Formula & Symmetry & Case & Functional & Remark & Result \\
\hline
CaAg$_{2}$ & Imma & - & r²SCAN + spin-orbit coupling & not checked against measurements & square of the intraband plasma energy along the a axis 34.2 eV²; bb component of the squared intraband plasma frequency, (ħω_p,bb)² 22.4 eV²; cc component of the squared intraband plasma frequency, (ħω_p,cc)² 25.5 eV² \\
Si$_{2}$H$_{6}$* → SiH$_{3}$SiH$_{2}$* + H* step on a CoSi(100) slab with Co/Si termination and 0.6 iPr-dad per nm² already adsorbed & - & 1.56 nm² cell, iPr-dad: 1,4-diisopropyl-1,4-diazabutadiene & rev-vdW-DF2 & this method missed its lab check on clean surfaces' barriers; the clean surface's value is doubtful; the clean surface's cell may differ in width & transition-state destabilisation relative to the clean surface, both energies referenced to the gas (positive = less stable) -0.09 eV \\
bare C54-TiSi2(001) & - & C atom (in CH3Cl2Si; bonded to 3 H and Si) of reacted SiMeCl3 (split into CH3Cl2Si (on Si and Ti) and Cl (on Ti)), coverage 0.64 per nm² & r²SCAN ΔSCF on r²SCAN+rVV10 geometries & not checked against measurements; the thin slab distorts; the surface is metastable, as it has a lower form; other products may be lower & initial-state part of the C 1s shift (relative to C bonded to 3 H and Si in gaseous SiMeCl3, after adding the adsorbate-free surface's work function) -0.32 eV \\
unpassivated clean InN(10$\bar{1}$0) surface & - & neutral As atom on N's site, 1.61 nm² cell & r²SCAN+rVV10 & - & net Bader charge on the As atom in the outermost atomic layer -0.72 e; q$_{Bader}$(As), second atomic layer -0.87 e; net Bader charge on the As atom in the third atomic layer -1.02 e; Bader charge of the As atom in the fourth atomic layer -1.00 e; Bader charge of the As atom in the sixth atomic layer -1.01 e \\
Re & P63/mmc & free-standing 0.48 nm thick (10-10) film, 4 atomic layers, both faces Re-terminated and cut 0.80 Å above the next layer & r²SCAN & this method missed its lab check on elements' work functions & electron work function 4.64 eV \\
gas-phase oxidative addition Ru(PhEt) + HF → RuH(PhEt)F & - & PhEt: ethylbenzene & ωB97X-V & - & q$_{Hirshfeld}$(Ru) in the first reactant 0.20 e \\
Zn-Hf co-doped wurtzite AlN with 8.33% Zn and 8.33% Hf on the cation sites & - & (0001) film at -2% biaxial strain, one quasi-random Al40Zn4Hf4N48 cell, lowest unconstrained path found for polarization reversal in 48 formula units & DFT-LDA & not checked against measurements & ΔE$_{sw}$ (switching barrier) 97.3 meV per formula unit \\
CH$_{3}$OH* → CH$_{2}$OH* + H* on Mo(110) already carrying 1.8 × 10¹⁴ CH$_{2}$CHCHCH$_{2}$/cm² & - & 1.12 nm² cell & harmonic transition-state theory on rev-vdW-DF2 & this method missed its lab check on clean surfaces' barriers; the layer has a lower arrangement that the search missed; any barrier to entering the layer is left out & log10 of the probability of reaction per impinging gas molecule at 300 °C, provided the layer does not block it -3.6 \\
thermal ALD of CoSi2 on Co/Si-terminated CoSi2(110) from CoH(PF3)4, then SiCl4, then H2 & - & doses: 10 Pa for 2 s then 100 Pa for 10 s then 100 Pa for 10 s, with 5 s purges & a mean-field microkinetic model on RPBE//rev-vdW-DF2 (worse than guessing on published processes) & this model missed its lab check; growth from the precursor alone may be false; some by-products' volatility is assumed; no growth of CoSi2; that may be false, as this functional puts deposition too far uphill & net areal density of Co atoms added per cycle at 400 °C 0.00 atoms/nm²; net areal density of Si atoms added per cycle at 400 °C 0.00 atoms/nm² \\
h-BN & P63/mmc & O on N's site next to Si on B's site, at the measured lattice, charge -2, C1 symmetry, atom: the defect's O, with 2 B as neighbours & HSE & - & highest single-atom vibrational wavenumber with all other atoms frozen 895 1/cm \\
clean Ru(0001) surface & - & Ru atom (in C7H9Ru; bonded to 5 C, and to 3 Ru of the surface) of the adsorbed product of the step Ru(EtCp)2 → Ru(EtCp)* + EtCp*, coverage 0.99 per nm² & r²SCAN+rVV10 & the product may have lower forms & shortest Ru-C bond distance 2.26 Å; Ru-C bond length (max) 2.31 Å; shortest bond length Ru-Ru (to the surface) 2.41 Å; longest bond length Ru-Ru (to the surface) 2.47 Å; height above the topmost non-hydrogen atom of the adsorbate-free surface 1.8 Å \\
OH⁻ attack on an Al(OH)F(H$_{2}$O)-NHAl(OH)$_{2}$(H$_{2}$O) cluster representing AlN with Al–N bond rupture in aqueous medium & - & 3 further explicit waters, etchant at 1 mol/L, hydrolysis & PBE0-D3(BJ)/SMD//B3LYP-D4 & this method missed its lab check; the change with temperature is unreliable; the metal has fewer neighbors than in many solids, so may react far more easily than its film; the metal may hold too few waters; ωB97M-V's barriers on metals are below measured ones; forms with a further bridge, which can be much lower, were left out & log10 of the per-bond transition state theory rate in s⁻¹ at 80 °C in 1 M etchant 5.5 \\
bare β-Si3N4(0001) & - & C atom (bonded to 3 H and N; C-N 1.49 Å) of intact adsorbed Zr(NEtMe)4, coverage 0.67 per nm² & HSE06 ΔSCF on r²SCAN+rVV10 geometries & not checked against measurements; the surface is metastable, as it has a lower form; partly dissociated, with a bond stretched by over 18% & C 1s core-level binding-energy shift relative to C bonded to 3 H and N in gaseous Zr(NEtMe)4, averaged over 4 such atoms -0.33 eV \\
amorphous ternary oxide containing indium and gallium in a mole ratio of 2 to 1 & - & O atom (bonded to 4 In; 2.41 Å from the defect) at interstitial H (charge +1; as a hydroxyl; nearest metals In at 2.4 Å, In at 2.4 Å, In at 2.7 Å, Ga at 2.7 Å and Ga at 2.9 Å) & r²SCAN & such values missed their lab check; a learned potential made the glass & ¹⁷O QCC (C_Q) 2.06 MHz; η$_{Q}$ 0.25 \\
hexagonal La2O3 & P-3m1 & Si on La's site next to interstitial O, charge 0, spin 1/2, about C1 symmetry, nucleus: Si with 4 O at 1.65 to 1.66 Å, part of the defect, 3.07 Å from the atom with the most spin & PBEsol on HSE06 geometries & this charge is never the stable one & site spin magnetisation (Voronoi-cell integration) 0.001 electrons \\
theta-Al2O3 & C2/m & N on O's site next to N on O's site, in its lowest form at each charge & HSE & the pair may not be bound; not checked against measurements & relaxation volume for q = -2, E$_{F}$ at the VBM 7.8 Å^3; defect relaxation volume in charge state -2 at E$_{F}$ = E$_{CBM}$ -6.8 Å^3; rate of change of the formation energy with equibiaxial tensile strain in (001), charge -2, Fermi level at the top of the valence band -165 meV/%; strain coefficient of the formation energy for uniaxial stress along [100], tension positive, charge state q = -2, E$_{F}$ = VBM -53 meV/% \\
amorphous ternary oxide containing indium and gallium in a mole ratio of 1 to 1 & - & O atom (bonded to 2 In and 2 Ga at 1.86 to 2.60 Å), defect-free, quenched sample 5 & r²SCAN with semicore states & such values missed their lab check; a learned potential made the glass & ¹⁷O QCC (C_Q) -3.55 MHz \\
β-gallia & - & nitrogen incorporated on the oxygen sublattice next to nitrogen incorporated on the oxygen sublattice, charge +2, at a 3-fold site of O, Ci symmetry, local vibrational mode: the only one, mainly a stretch of N-N & r²SCAN & its lab check passed, but had no case like this & harmonic vibrational wavenumber 1554 1/cm; harmonic frequency with ¹⁵N substituted for ¹⁴N at both N atoms of the defect 1501 1/cm \\
bilayer of GaSe-type GaInSe2 (Se-In-Ga-Se from the bottom) on SnSe2 in AbC CbbC stacking & - & sites lettered from the bottom, anions in capitals, strained to a common lattice & HSE06-D3(BJ) on r²SCAN+rVV10 geometries & not checked against measurements; sensitive to the layer spacing, which this method didn't relax & energy relative to AbC AccA stacking 125.65 meV per unit cell \\
a-InGaZnO (In:Ga:Zn = 2:3:1) & - & O atom (bonded to 2 In and 1 Ga; 2.90 Å from the defect) at interstitial H (charge +1; as a hydroxyl; nearest metals Ga at 2.3 Å, In at 2.6 Å, In at 2.7 Å, In at 2.9 Å and In at 2.9 Å) & LAK on r²SCAN geometries & such values missed their lab check; a learned potential made the glass & ¹⁷O QCC (C_Q) 4.84 MHz \\
diamond-cubic Ge & Fd-3m & Sb on Ge's site next to a vacancy of Ge, at the measured lattice, charge -1, spin 1, about C3v symmetry, nucleus: Ge with 4 Ge at 2.45 to 2.46 Å, 4.24 Å from the atom with the most spin, mean of 3 alike & DD-PBE0 on HSE06 geometries & the ground state is unsure; probably depends on the cell's size; the isotropic part lacks core polarization & ⁷³Ge isotropic HF parameter a -2.03 MHz; b(⁷³Ge) (hyperfine tensor with A∥ = a + 2b) -0.67 MHz \\
perovskite BaZrO$_{3}$ with 1 substitutional Mg_Zr and 1 V_O in 8 formula units & - & lowest arrangement found, stress-free, space group P4mm, pseudocubic axes a ≤ b ≤ c, single domain at 0 K and fixed strain & r²SCAN+rVV10 with PBEsol's Born charges and ε∞ & not checked against measurements; functionals disagree on whether it's polar; its symmetry isn't settled & c-axis large-signal dielectric constant κ for a ±1 MV/cm field swing 42.9; field-induced polarisation along c at 1 MV/cm, stiffer sense 3.70 μC/cm²; stored energy density at 1 MV/cm along c (stiffer field polarity) 1.85 J/cm³; polarization change ΔP from 0 to 1 MV/cm along the softer of the ±c directions 3.72 μC/cm²; volumetric energy density stored on charging to 1 MV/cm along c with the softer bias polarity 1.85 J/cm³ \\
SiBrI$_{2}$* → SiBrI* + I* step on ZrSi$_{2}$(021) with Si termination and axes c < a < b & - & - & rev-vdW-DF2 & not checked against measurements & reaction energy for separately adsorbed reactants and products -0.94 eV \\
CH3OH adsorbed on Rh(111) precovered with 1.3 hfac per nm² & - & 1.57 nm² cell, hfac: hexafluoroacetylacetonate & optB88-vdW//rev-vdW-DF2 & the same calculation in rev-vdW-DF2 missed its lab check on clean surfaces; the clean surface's cell may differ in width & adsorption energy difference from the bare surface (positive if weaker) -0.53 eV \\